First-principles data

- Ge, Sb–vacancy pair, S = 1/2 center of roughly Cs symmetry in charge state -2, lattice constants from experiment: DD-PBE0 on HSE06 geometries (remark: probably depends on the cell's size) net spin on all the Ge atoms 0.99 electrons, net spin on all the Sb atoms 0.01 electrons
- zinc-blende Si<sub>0.5</sub>Ge<sub>0.5</sub>, Hg at the Si position, chemically ordered alloy, defect charge +1, total spin 3/2, approximate point group T<sub>d</sub>: PBEsol on HSE06 geometries (remark: the ground state is unsure; probably depends on the cell's size; sensitive to the k-mesh) net spin on all the Ge atoms 1.68 electrons, net spin on all the Hg atoms 0.24 electrons, net spin on all the Si atoms 1.08 electrons
- α-quartz GeO2 (P3121), Mg on Ge's site, charge -1, spin 1/2, about C2 symmetry: r²SCAN on HSE06 geometries net spin on all the Ge atoms -0.01 electrons, net spin on all the Mg atoms -0.01 electrons, net spin on all the O atoms 1.02 electrons